r²SCAN+rVV10 run on MFM capacitor at V = 0 (film: Pca21 Hf0.5Zr0.5O2 (001), both electrodes: Mo (110)), 8 cation planes thick, ordered alloy, bcc Mo strained to fit the film, single domain, polarization counted from cubic fluorite, with In in place of all the outermost cations and 1/2 O removed for each outermost cation at its top interface, at the top electrode (remark: this method missed its lab check; an interface reacted; includes any change in the interface's bonding) finished: change in the electron barrier on polarization switching (pointing away from the electrode minus toward it) = 1.05 eV, effective screening length = 0.109 Å
TASK on r²SCAN+rVV10 geometries run on shorted FeCAP made of (001)-oriented Pca21 Hf0.5Zr0.5O2 and (111)-oriented, titanium-terminated TiN electrodes, 8 cation planes thick, ordered alloy, rock-salt TiN strained to fit the film, abrupt single-domain model, polarization counted from cubic fluorite, with 1/2 O removed and 1/2 F added for each outermost cation at its top interface, at the top electrode (remark: the same calculation in r2SCAN+rVV10 missed its lab check; includes any change in the interface's bonding) finished: change in the electron barrier on polarization switching (pointing away from the electrode minus toward it) = 0.18 eV